Simulation summary

the cobalt palladium silicide CoPdSi₄ (space group R3̄m) was studied in PET-OMat-S (machine-learned potential), where its lowest Γ-point phonon frequency excluding acoustic modes (imaginary reported as negative) equals 82.11 cm^-1.

Within Stillinger-Weber (force field), Cd₂ZnS₂Se (space group P3m1) (under 1.5 GPa) (remark: without LO-TO splitting) is found to have a highest-frequency Γ mode without LO–TO splitting of 431 cm^-1.

the barium lutetium sulfide Ba₂Lu₂S₅ (space group Ima2) was studied in B3LYP, where its calculated electronic band gap equals 3.35 eV.

La₄YZr₃Bi₂Sb₂ (space group C2) was studied in PET-OMat-S (machine-learned potential) (remark: without LO-TO splitting), where its highest-frequency Γ mode without LO–TO splitting equals 187 cm^-1.

Within HSE06, the barium zirconium tin oxide BaZrSn₂O₇ (space group C2) is found to have an electron band mass of 0.46 m_0.

the Cu-Pt-Ni compound Cu₅PtNi₂ (space group I4/mmm) was studied in EAM (force field), where its arithmetic mean of the Voigt and Reuss shear moduli equals 64.06 GPa, its E_Hill equals 169.3 GPa, its elastic stiffness c11 equals 207.1 GPa, its elastic stiffness c12 equals 138.8 GPa, its elastic stiffness c13 equals 132.3 GPa and its elastic stiffness c33 equals 199.8 GPa.

Within SevenNet-0 (machine-learned potential), the copper zinc tin oxide Cu₂ZnSnO₄ (space group P1̄) (chemically ordered, P1̄) is found to have an arithmetic mean of the Voigt and Reuss shear moduli of 28.48 GPa, an E_Hill of 79.17 GPa, a highest Γ-point phonon frequency of the simulation cell of 663.9 cm^-1, a configurational energy (C2/m ordering taken as zero) of -1.641 meV/atom, a Poisson's ratio (Voigt–Reuss–Hill average) of 0.390 and an aggregate compressional wave velocity V_P of 5.126 km s⁻¹.

Within HSE06, GaAl4P5 (space group I-4m2) is found to have a calculated electronic band gap of 2.26 eV.

the La-Pd-Zn-Cd compound La₂Pd₂ZnCd (space group P3̄m1) was studied in r2SCAN+rVV10, where its calculated electronic band gap equals 0.00 eV.

the Ca-In compound Ca₂In (space group Cmcm) (under 3 GPa) was studied in HSE06, where its density of electronic states g(E) within roughly 0.2 eV on either side of the Fermi level equals 0.512 states/eV per atom.

the Ti-Co-Cu compound Ti₄CoCu (space group P4/mmm) was studied in PBEsol, where its net magnetization equals 0.04 μB/atom.

the potassium lanthanum titanium oxide KLaTi₂O₆ (space group Fm3̄m) was studied in PBEsol, where its electron band mass equals 0.54 m_0.

2H-ZnS (-3% (112̄0) biaxial strain) was studied in CHGNet 0.3.0 (machine-learned potential), where its lowest Γ-point phonon frequency excluding acoustic modes (imaginary reported as negative) equals 82.22 cm^-1.

Sr₂Ca₂Sb₂Te (space group I4/mmm) was studied in MS1, where its hole conductivity effective mass (directional harmonic mean) equals 0.311 m_0.

Within LDA, CdZn₅SSe₅ (space group P3m1) is found to have a calculated lowest direct band-gap energy E_dir of 1.045 eV.

Within LAK, Li₂SnGeS₄ (space group Cm) ((100) biaxial strain, ε_∥ = -1.5%, ε_⊥ = 0) is found to have a calculated lowest direct band-gap energy E_dir of 2.703 eV.